DFT results

With HSE06@PBE, we obtain for a (111) slab of Si-I (9.4 Å film, hydrogen-capped) an IP of 5.14 eV.

With PET-OMat-S (machine-learned potential), we obtain for RhNiAl2 (P4/mmm, no. 123) a softest optical mode frequency at q = 0 (negative if unstable) of 146.6 cm^-1.

Calculations on a (110) slab of Ca3BN3 (P4/mmm, no. 123) (10.1 Å film) with revPBE yield an IP of 2.28 eV.

Calculations on CdZnO2 (Pmc21) with PBE yield a formation energy per atom of -1.21 eV/atom.

Calculations on neutral selenium on the molybdenum site in TaMoS3Se (P3m1, no. 156) (24-atom cell) with PBE yield a N(E) within ~0.4 eV of EF of 0.481 states/eV per atom.

With PET-OMat-S (machine-learned potential), we obtain for Zn substituting for Al (11-fold site) in δ-Al3Ni2 (P-3m1) (1 in 18) a substitution energy of 0.77 eV.

With PBEsol, we obtain for Cs7KF8 (Fm-3m, no. 225) an E_mix (ref. CsF and KF, both Fm-3m) of 12.61 meV atom⁻¹.

Calculations on In substituting for Si in orthorhombic SiS2 (Ibam) (1 in 16) with LDA yield a calculated max. energy gap near EF of 2.510 eV and a calculated occupied-unoccupied gap of 0.000 eV.